Calculated properties

We ran rev-vdW-DF2 on *CH₃CH(CH₃)OH → *CH₃C(CH₃)OH + *H on CH₂CHCH₂*-precovered Ru(0001), 2.9 CH₂CHCH₂* nm⁻² (in-plane cell area 1.02 nm²) (remark: this method missed its lab check on clean surfaces' barriers; it binds differently on the clean surface) and found that its ETS(covered) − ETS(clean), both relative to the gas phase is 0.39 eV.